r²SCAN gives MgZrTe2 (P6_3/mmc) a volume of 25 Å³/atom.
GGA-PBEsol predicts that Fe6CoNi (P-6m2) has a volume of 10 Å³/atom.
r²SCAN gives BaPbScTiO6 (F-43m) a volume of 13 Å³/atom.
r2SCAN+D3(BJ) gives HfPtVS6 (P312) a volume of 20 Å³/atom.
PET-OMat-S (machine-learned potential) gives ordered Sr0.5Ca0.5NbO3 (Pmn2_1) (+0.75% strain applied along the [010] axis) a volume of 13 Å³/atom.
rev-vdW-DF2 gives ZrSSe (P6_3mc) a volume of 24 Å³/atom.
MACE-MPA-0 (machine-learned potential) predicts that BaZrPd2Sb2 (P-3m1) has a volume of 25 Å³/atom.
GGA-PBEsol gives Hf2Al (Cmcm) a volume of 19 Å³/atom.